Crystal  Space group  Case  Functional  Remark  Ionization potential (IP) [eV]
Cd2Hg2SeTe3  R3m  (11-20) surface, 9.3 Å film  PBE  -  5.23
BiSb5Se3Te6  Cm  two-dimensional structure, 2-layer-thick film  PBE+D3(BJ)  -  4.80
SnPtSSe3  -  two-dimensional structure  TPSS  doubtful  5.66
ordered GaP0.25As0.75  Cm  (010)-oriented surface, 6.0 Å thick film  PBE  -  5.10